First-principles data

crystal	space group	system	functional	remark	result
Ge4SSe3	P2_1	Ag at the Ge position (site 4 of 4), substitution level 1/16	rVV10	doubtful: this method may have relaxed the cell to another structure than the given one	substitution energy 1.06 eV
Sr2RhGa(11-20) surface	R3m	thickness t = 8.6 Å	DFT-r2SCAN	doubtful	density of states within about 0.2 eV of the Fermi energy 0.585 states/eV per atom
NbPt3Al2	P4/mmm	-	HSEsol+SOC	-	computed E_g 0.00 eV
Ba3SrAs	R-3m	K at the Ba position, substitution level 1/21	DFT-HSE06	doubtful: it includes the strain energy of another functional's geometry	substitution energy 0.82 eV